Calculations on AlInZr4 (P-6m2) with r2SCAN+SOC yield an E_f of -0.4 eV/atom.